La2Pd6As [R-3m]; r2SCAN; states at the Fermi level 0.58 per eV per atom
Ti₄Ni₂Ga₅ [P2/m]; r2SCAN; states at the Fermi level 0.43 per eV per atom
Y₂NiAuGa₄ [Amm2]; r2SCAN; states at the Fermi level 0.23 per eV per atom
Mg₆IrAg₃ [P2₁/m]; r2SCAN; states at the Fermi level 0.29 per eV per atom
Al11S16 [P-4m2]; r2SCAN; states at the Fermi level 0.11 per eV per atom
Pd3Se2 [R32]; r2SCAN; states at the Fermi level 0.37 per eV per atom
ScNi₈P₂ [C2/m]; r2SCAN; states at the Fermi level 0.65 per eV per atom
MgNiRhSn [F4̄3m]; r2SCAN; states at the Fermi level 0.66 per eV per atom
YAg2 [I4/mmm]; r2SCAN; states at the Fermi level 0.38 per eV per atom
Fe₄B₃ [Pnma]; r2SCAN; states at the Fermi level 0.42 per eV per atom
Ba₂Mg₂Pd [C2/c]; r2SCAN; states at the Fermi level 0.70 per eV per atom
MnZnAl₂ [I4/mmm]; r2SCAN; states at the Fermi level 0.24 per eV per atom
FeNi₂Pt₃ [Cmmm]; r2SCAN; states at the Fermi level 0.74 per eV per atom
Ba₆Sr₃Pt [Cmcm]; r2SCAN; states at the Fermi level 0.81 per eV per atom
LaNiRhGaAs [P4/nmm]; r2SCAN; states at the Fermi level 0.80 per eV per atom
Ba₂Pt₄In₃Sb [P4̄m2]; r2SCAN; states at the Fermi level 0.37 per eV per atom